Calculated properties

At the DFT-HSE06 level, an I-on-As substitution in ordered AlSb0.75As0.25 (P-43m, no. 215) (atomically ordered alloy) (remark: a charge may not be stable) shows a ZPL for capture of a valence-band hole (initial charge state +1) of 1.16 eV, a Franck–Condon shift for hole capture at charge +1 of 0.57 eV, a mean phonon energy ħω for hole capture at q = +1 of 13 meV, a lower limit of the Huang-Rhys parameter for hole capture at q = +1 of 42.3, a classical activation barrier to radiationless hole capture at a centre of charge +1 of 0.15 eV and a vertical emission energy for radiative hole capture by the +1 state of 0.59 eV.
At the DFT-HSE06 level, interstitial Fe in ordered Hf0.5Zr0.5O2 (P2_1, no. 4) (atomically ordered alloy) (remark: a lower state may be missing; this method missed its lab check on levels) shows a ZPL for capture of a valence-band hole (initial charge state +1) of 3.21 eV, a Franck–Condon shift for hole capture at charge +1 of 0.98 eV, a mean phonon energy ħω for hole capture at q = +1 of 62 meV, a lower limit of the Huang-Rhys parameter for hole capture at q = +1 of 15.8, a classical activation barrier to radiationless hole capture at a centre of charge +1 of 1.28 eV and a vertical emission energy for radiative hole capture by the +1 state of 2.23 eV.
At the DD-RSH-CAM level, a Cd-on-Al substitution in ordered AlSb0.125As0.875 (F-43m, no. 216) (ordered-alloy host, Wyckoff position 16e, coordinated by 3 As and 1 Sb (mean bond length 2.49 Å)) (remark: this method missed its lab check on levels) shows a zero-phonon transition energy for electron capture by the q = 0 defect of 0.95 eV, a Franck–Condon shift for electron capture at charge 0 of 0.19 eV, an avg. phonon energy (e⁻ capture at q = 0) of 35 meV, a lower bound on the Huang–Rhys factor S for electron capture in charge state 0 of 5.5, a classical barrier for electron capture by multiphonon emission at a center of charge 0 of 0.75 eV and a luminescence band maximum for radiative capture of an electron by the defect with charge 0 of 0.76 eV.
According to DFT-HSE06, a K-on-Be substitution in bromellite (BeO) (remark: not checked against measurements) has a zero-phonon transition energy for electron capture by the q = 0 defect of 7.95 eV, a Franck–Condon shift for electron capture at charge 0 of 1.44 eV, an avg. phonon energy (e⁻ capture at q = 0) of 100 meV, a lower bound on the Huang–Rhys factor S for electron capture in charge state 0 of 14.4, a classical barrier for electron capture by multiphonon emission at a center of charge 0 of 7.34 eV and a luminescence band maximum for radiative capture of an electron by the defect with charge 0 of 6.51 eV.